DFT results

Formula	Case	Theory	Remark	¹⁷O quadrupole coupling constant (C_Q) [MHz]	η (EFG)
a-Ga-Zn-O (cation ratio Ga:Zn = 5:1)	O atom (bonded to 2 Ga and 1 Zn; 2.77 Å from the defect) at an O vacancy holding one H (charge -1; as H on metal; the missing O was bonded to 3 Ga; nearest metals Ga at 1.5 Å, Ga at 1.5 Å, Ga at 1.8 Å, Ga at 3.3 Å and Ga at 3.5 Å)	r²SCAN	such values missed their lab check; a learned potential made the glass; metals trap two of the electrons	5.46	0.49